When La2Y3LiS8 in P1 is calculated with DFT-PBEsol, the electron effective mass m* is 0.57 m_0.
When MgMoO4 in P21/c is calculated with BEEF-vdW, the electron effective mass m* is 3.50 m_0.
When ordered AlSb₀.₇₅As₀.₂₅ in P-43m is calculated with DFT-r2SCAN, the electron effective mass m* is 0.19 m_0.
We ran BLYP on Al3NPAs in Imm2 and found that its electron effective mass m* is 0.14 m_0.
We ran LDA (VWN) on Sr₂CdO₃ in I4/mmm and found that its electron effective mass m* is 0.31 m_0.
We ran DFT-PBEsol on HfGeO₄ (hafnium germanate) in I4₁/amd and found that its electron effective mass m* is 0.44 m_0.
We ran TASK on BaRaPb₂F₈ in P4/mmm and found that its electron effective mass m* is 0.61 m_0.
When KLi₂Sb in Fm-3m is calculated with HSE12, the electron effective mass m* is 0.43 m_0.
We ran DFT-PBEsol on Sc2In2AlN5 in R-3m and found that its electron effective mass m* is 0.43 m_0.
We ran DFT-HSE06 on Ba₃Mg₂Cu₂As₄ in P-3m1 and found that its electron effective mass m* is 0.68 m_0.
When ZnAl₂SnN₄ in I-42m is calculated with DFT-PBEsol, the electron effective mass m* is 0.19 m_0.
When SrCaMgP2 in Cmc21 is calculated with DFT-r2SCAN, the electron effective mass m* is 0.37 m_0.